hybrid DFT (HSE06) predicts that the (001) surface of Pt5Cu6Zn in Immm (5.7 Å film) has an electronic DOS in a window of about ±0.2 eV centered on the Fermi energy of 0.309 states/eV per atom.

HISS gives Ti₂FePtSb₂ in No. 122 a theoretical E_g of 1.68 eV.

HISS gives Nb₃W₆TaMo₂ in No. 71 an electronic DOS in a window of about ±0.4 eV centered on the Fermi energy of 0.408 states/eV per atom and an energy of mixing ΔE_mix (reference states: NbW₂Mo and NbW₂Ta, both in space group Immm) of -3.078 meV/atom.

MACE-MPA-0 (machine-learned potential) predicts that substitutional O on the N site in SrCa₂ZnN in No. 47 (1 out of 6) has a substitution energy of -3.85 eV.

hybrid DFT (HSE06) predicts that substitutional P on the Te site (site 1 of 2) in NbMo₃Se₆Te₂ in No. 156 (1 out of 8) has an electronic DOS in a window of about ±0.4 eV centered on the Fermi energy of 0.294 states/eV per atom.

MACE-MPA-0 (machine-learned potential) gives Ti₄Fe₂PdPtSb₄ in No. 82 a volume of 18.0 Å3/atom.

SG4 predicts that the (100) surface plane of Ag₂GeS₂Te in No. 44 (film 8.3 angstroms in thickness) has an E_vac − E_CBM of 4.13 eV.

hybrid DFT (HSE06) predicts that ZrTiAs2Te2 in Imm2 has a theoretical E_g of 0.00 eV.